When AlB3N4 (space group R3m) is calculated with hybrid DFT (HSE06), the computed smallest direct gap is 5.527 eV.

We ran AM05 on chalcopyrite CuBSe2 (space group I-42d) (at 6 GPa) and found that its computed smallest direct gap is 1.261 eV.

We ran DFT (r2SCAN) on MgCdIn₄Se₈ (space group R3m) (remark: doubtful: the gap is so narrow that the bands may be crossed or inverted) and found that its computed smallest direct gap is 0.133 eV.

We ran hybrid DFT (HSE06) on PbMgSn₃Se₂Te₃ (space group Amm2) ((001) in-plane biaxial strain of -1%) and found that its computed smallest direct gap is 0.504 eV.